Computed values

At the r2SCAN+rVV10 level, Rb3LiPa2Te6 (C2/m) shows a formation energy of -1.23 eV/atom.

At the r2SCAN+U+rVV10 level, Cu2PbLiCl6 (C2) shows a mean Bader basin volume (Li) of 3.7 Å³, a mean Bader basin volume (Pb) of 23.3 Å³, a mean Bader basin volume (Cu) of 14.3 Å³ and a mean Bader basin volume (Cl) of 29.7 Å³.